At the r2SCAN on r2SCAN+rVV10 geometries level, the reaction Si-H + NH3 → Si-NH2 + H2 of one molecule with one Si-H bond in Si-rich hydrogenated amorphous silicon nitride (a-SiN:H, 13 at.% H, Si52N56H16 supercell) (at one 1.48 Å bond picked as typical, with the attacked Si bonded to H at 1.48, N at 1.75, N at 1.77 and Si at 2.41 Å, and the leaving H to 1 Si) (remark: not checked against measurements; the glass is a bond-switching model; other bonds change too) shows an energy of the molecular precursor state relative to the gas-phase molecule plus the empty glass of -0.27 eV.
At the r2SCAN+rVV10 level, the reaction Si-C + CH3OH → Si-OCH3 + H-C of one molecule with one Si-C bond in a-SiOC (9 at.% C, H-free, Si42C10O64 supercell) (r(Si–C) = 1.94 Å, one bond selected for low ETS, attacked Si CN = 3 (O) + 1 (C), leaving C CN = 4 (Si), θ(Si–C–Si) = 106°/110°/114° to this bond) (remark: not checked against measurements; the glass is a bond-switching model) shows an energy of the molecular precursor state relative to the gas-phase molecule plus the empty glass of -0.74 eV.
At the r2SCAN on r2SCAN+rVV10 geometries level, the reaction B-N + CH3OH → B-OCH3 + H-N of one molecule with one B-N bond in amorphous SiBCN containing 8 atomic percent hydrogen (modeled as Si28B24N54C8H10) (reaction at one typical bond 1.44 Å long, with 2 N and 1 C around the attacked boron and 2 B and 1 Si around the outgoing nitrogen, whose remaining bonds lie 117° and 121° from the reacting bond) (remark: not checked against measurements; the glass is a bond-switching model; other bonds change too; this glass's gap and easiest reactions may be those of defects; counted from a lower form of the glass) shows an energy of the molecular precursor state relative to the gas-phase molecule plus the empty glass of -0.22 eV.